Simulation summary

r²SCAN gives a (101) slab of tetragonal PdTa5 (P4/mmm) (12.4 Å film) a work function of 3.66 eV.